Relaxed structures from a DFT study of B on N's site next to Mg on B's site in BN (P63/mmc); at the measured lattice

They can include metastable forms, forms that only their symmetry keeps from distorting, and reference structures, such as a clean host or a free molecule. Many lattices were held, and may come from another functional. Learned potentials proposed many of the starting structures, and made any amorphous part.

A supercell with the defect (84 B, 1 Mg and 83 N atoms, charge -1), relaxed in r2SCAN:
168
Lattice="-8.764 6.5056 -6.661 -8.764 6.5056 6.661 8.764 6.5056 -6.661" pbc="T T T"
N 0.053 11.579 -11.684
B -1.196 12.302 -11.673
N -1.181 13.733 -11.655
B -0.041 11.541 -8.364
B -6.308 9.375 -8.321
B -3.801 9.38 -8.318
B -1.291 9.378 -8.322
B 1.218 9.373 -8.335
B 3.727 9.367 -8.34
N -5.052 10.096 -8.324
N -2.547 10.096 -8.326
N -0.043 10.094 -8.338
N 2.46 10.089 -8.327
B -5.053 11.543 -8.33
B -2.547 11.543 -8.339
N -6.303 12.263 -8.33
N -3.8 12.265 -8.335
N -1.298 12.264 -8.35
B -6.306 13.706 -8.328
B -3.8 13.708 -8.331
B -1.295 13.708 -8.344
N -5.051 14.432 -8.329
N -2.549 14.433 -8.327
B -5.058 15.872 -8.322
N -6.303 16.6 -8.331
N 3.824 9.435 -5.116
B 2.573 10.186 -5.101
N -6.21 5.066 -5.006
N -3.712 5.085 -4.999
N -1.216 5.105 -4.975
N 1.278 5.124 -4.98
N 3.78 5.131 -5.007
N 6.302 5.105 -5.017
B -7.456 5.786 -5.013
B -4.962 5.798 -4.987
B -2.466 5.818 -4.97
B 0.032 5.839 -4.975
B 2.533 5.847 -4.991
B 5.048 5.825 -5.014
N -7.439 7.224 -5.025
N -4.949 7.244 -5
N -2.454 7.263 -4.984
N 0.045 7.284 -4.985
N 2.545 7.287 -4.998
N 5.057 7.26 -5.011
B -8.686 7.941 -5.03
B 6.332 7.945 -4.99
B -6.197 7.962 -5.015
B -3.705 7.978 -4.988
B -1.206 7.997 -4.983
B 1.3 8.013 -5.001
B 3.808 7.996 -5.035
N -8.66 9.365 -5.049
N -6.186 9.406 -5.026
N -3.698 9.423 -5
N -1.199 9.441 -4.993
N 1.312 9.459 -5.022
B -9.896 10.102 -4.965
B -7.438 10.126 -5.035
B -4.949 10.141 -5.013
B -2.453 10.155 -4.995
B 0.052 10.171 -5.006
N -7.443 11.571 -5.028
N -4.954 11.586 -5.02
N -2.46 11.6 -5
N 0.036 11.615 -5.002
B -6.214 12.302 -5.021
B -3.714 12.317 -5.006
B -1.216 12.331 -4.995
N -6.229 13.749 -5.003
N -3.723 13.762 -5.002
N -1.225 13.776 -4.994
B -10.03 14.482 -4.953
B -7.504 14.457 -4.985
B -4.982 14.476 -4.997
B -2.477 14.492 -4.989
N -9.983 15.946 -5.031
N -7.479 15.911 -5.006
N -4.972 15.92 -4.994
B -8.729 16.641 -5.023
B -6.227 16.632 -4.998
B -8.734 12.265 -4.928
N -8.753 13.739 -4.938
N -9.89 11.48 -4.794
Mg -11.518 12.155 -4.012
N -11.317 12.262 -1.779
N 1.208 3.587 -1.654
B -6.294 5.041 -1.689
B 1.203 5.034 -1.652
N -7.563 5.757 -1.731
B -7.555 7.199 -1.715
B -5.055 7.181 -1.659
N -8.811 7.926 -1.688
N -6.309 7.924 -1.717
N 1.211 7.924 -1.664
B -11.309 9.366 -1.652
B -8.803 9.366 -1.667
B -6.302 9.362 -1.693
B -3.799 9.353 -1.651
B -1.296 9.36 -1.663
B 1.206 9.366 -1.67
N -7.557 10.091 -1.673
N -5.052 10.085 -1.682
N -2.546 10.085 -1.67
N -0.041 10.09 -1.679
B -15.076 11.537 -1.667
B -10.038 11.529 -1.671
B -7.55 11.534 -1.662
B -5.049 11.528 -1.689
B -2.547 11.527 -1.687
B -0.046 11.533 -1.683
N -13.817 12.264 -1.652
N -6.303 12.254 -1.68
N -3.798 12.25 -1.699
N -1.294 12.254 -1.693
B -13.821 13.715 -1.652
B -11.309 13.733 -1.669
B -8.801 13.71 -1.652
B -6.299 13.702 -1.693
B -3.798 13.699 -1.713
B -1.298 13.702 -1.693
N -15.067 14.432 -1.661
N -7.555 14.427 -1.667
N -5.052 14.416 -1.722
N -2.546 14.418 -1.711
B -2.564 2.863 -1.647
B -0.054 2.867 -1.639
N -3.803 3.563 -1.619
N -1.298 3.583 -1.598
B -1.308 5.038 -1.562
N -5.071 5.758 -1.634
N -0.041 5.755 -1.639
B -2.546 7.182 -1.566
B -0.046 7.197 -1.642
N -3.801 7.917 -1.608
N -1.292 7.921 -1.645
N -12.565 10.094 -1.647
N -10.061 10.093 -1.641
B -12.584 11.53 -1.636
N -8.807 12.261 -1.635
N -12.564 14.434 -1.643
N -10.058 14.432 -1.638
N -2.535 5.759 -1.478
B -3.824 5.017 -1.154
B -3.86 5.023 0.72
B -3.615 3.569 1.385
B -5.013 5.949 1.372
N -6.229 5.136 1.545
B -7.482 5.843 1.629
N -5.016 7.35 1.646
N -3.748 9.503 1.62
B -4.993 10.201 1.649
B -2.47 10.17 1.629
N -2.405 2.86 1.663
N -7.498 7.291 1.661
B -8.744 8.004 1.674
B -6.259 8.041 1.679
B -3.732 8.065 1.667
N -11.236 9.432 1.678
N -8.742 9.45 1.686
N -6.252 9.48 1.689
B -12.488 10.146 1.684
B -9.99 10.165 1.689
B -7.496 10.188 1.688
N -2.534 7.367 1.797
N -7.555 5.755 4.982
B -7.56 7.203 4.989
N -8.808 7.922 4.987
